Q: What does rev-vdW-DF2 give for monoclinic HfZrN2Cl2 [C2/m]?
A: The reciprocal of the direction-averaged inverse hole effective mass is 0.953 m_e.

Task: estimate the DFT (PBEsol) result for monoclinic Ge5SSe2Te2 [Cm] (remark: doubtful: the gap is so narrow that the bands may be inverted).
Answer: reciprocal of the direction-averaged inverse hole effective mass 0.079 m_e

Q: What does r²SCAN+D3(BJ) give for a two-dimensional (2D) nanosheet of alpha-MgCl2 (3 layers thick)?
A: The reciprocal of the direction-averaged inverse hole effective mass is 5.829 m_e.

Task: estimate the DFT (PBE) result for monoclinic ScIn3Si4O14 [C2] (remark: doubtful).
Answer: reciprocal of the direction-averaged inverse hole effective mass 2.346 m_e

Q: What does revPBE+D3(BJ) give for normal spinel MgIn2O4 (remark: doubtful)?
A: The reciprocal of the direction-averaged inverse hole effective mass is 1.490 m_e.

Task: estimate the r2SCAN meta-GGA result for cubic Na3LiH4 [Pm-3m].
Answer: reciprocal of the direction-averaged inverse hole effective mass 1.070 m_e, Voigt–Reuss–Hill shear modulus 24.31 GPa, Hill-averaged Young's modulus 55.78 GPa and highest Γ-point phonon frequency of the simulation cell 946.9 cm⁻¹

Q: What does mBJ give for rhombohedral MgPbHfTiO6 [R3m]?
A: The reciprocal of the direction-averaged inverse hole effective mass is 1.481 m_e.

Task: estimate the GLLB-SC result for hexagonal Ga2SeS [P63mc].
Answer: reciprocal of the direction-averaged inverse hole effective mass 0.441 m_e